According to rev-vdW-DF2, the band of the Si-O stretch of OH bonded to Si (mixed with the bend of OH bonded to Si; motion of the slab's own bonds; one mode per cell) at the reacting site before the step O-H* + SiMe3Cl → O-SiMe2Cl* + CH4 on SiO2(101) (α-cristobalite, 4.9 single silanols/nm²) (cell covering 1.6 square nanometres) has a mean length of the stretching bonds of 1.645 Å.
At the rev-vdW-DF2 level, the band of the Si-H stretch of SiH bonded to three Si (one mode per cell) at the reacting site after the step SiH2CH3* → SiH* + CH4(g) (at two bonded surface atoms (Si-SiH2CH3 and Si-H)) on otherwise H-covered Si(110) (1.3 nm² cell) (remark: the product may have lower forms) shows a mean length of the stretching bonds of 1.505 Å.
At the DFT-PBEsol level, the band of the antisymmetric N-H stretch of weakly hydrogen-bonded NH2 bonded to Si (2 modes per cell) at the reacting site before the step N-H* + SiMe2(NMe2)2 → N-SiMe2(NMe2)* + HNMe2 on β-Si3N4(0001) with 6.0 NH2 and 6.0 NH per nm² (1.5 nm² cell) shows a mean length of the stretching bonds of 1.023 Å.
At the r2SCAN+rVV10 level, the band of the antisymmetric Mo-F stretch of F bonded to Mo (the lower in wavenumber of 2 such; 2 modes per cell) at the reacting site after the step O-MoF5* + H2O → O-MoF4(OH)* + HF (earlier: MoF6 binds at O-H and loses F as HF) on surface-hydroxylated α-Al2O3(0001) with bridge-bonded OH at an areal density of 15.3 nm⁻² (cell covering 1.4 square nanometres) (remark: the product may have lower forms) shows a mean length of the stretching bonds of 1.893 Å and a Cartesian force constant between the bond's two atoms (along the bond) of 17.8 eV/Å².